Computed values

Crystal & Symmetry & System & experiment & Method & Remark & Theoretical energy gap [eV] \\
\hline
Ti6Al2C & Fm-3m & - & - & HSE06 & - & 0.00 \\
VAgAl2 (110) & P4/mmm & film thickness 5.8 Å & - & PBEsol & - & 0.00 \\
PbO2 (100) & I4/m & film thickness 11.2 Å & bulk PbO2 (β, P42/mnm): optical gap 1.7 eV & vdW-DF & doubtful: the gap is so narrow that the bands may be crossed or inverted & 0.12 \\
Ti5Mo (110) & P-1 & film thickness 10.5 Å & - & HSEsol & - & 0.00 \\
Zr4CrZn3 (110) & P4/mmm & film thickness 4.6 Å & - & HSE06 & - & 0.00 \\
UPb2 & Cmmm & - & - & HSE06 & - & 0.00 \\
CdSnAsSb & R3m & (11-20) surface, 8.9 Å film & - & HSE06 & - & 0.87 \\
Cd2HgSeTe2 (010) & Cm & film thickness 9.0 Å & - & N12-SX & - & 1.80 \\
SrPtSb & P-6m2 & (11-20) surface, 9.0 Å film & - & HSE06 & - & 0.00 \\
Zr6NbRh5 (001) & Immm & film thickness 20.6 Å & - & r2SCAN+SOC & - & 0.00 \\
ordered Si0.75Ge0.25S & Cm & - & - & HSE06+D3(BJ) & - & 0.65 \\
Ba3In2Ge2 & Immm & - & - & LDA & - & 0.00 \\
Zr3N4 (11-20) & R-3m & film thickness 6.8 Å & bulk Zr3N4 (cubic Th3P4 type, I-43d): band gap 1.6 eV (direct; spectroscopy combined with theory, soft X-ray spectroscopy) & HSE06 & - & 2.21 \\
Y3Rh2Au3 & - & (10-10)-oriented slab, ≈12-Å-thick layer, indices in the ordered crystal's lattice basis & - & HISS & - & 0.00 \\
Ag3Cu & R-3m & (11-20) surface, 12.7 Å film & - & vdW-DF3-opt2 & - & 0.00 \\
Hg3S2Se (010) & Cmc21 & film thickness 3.6 Å & - & HSE06 & - & 1.68 \\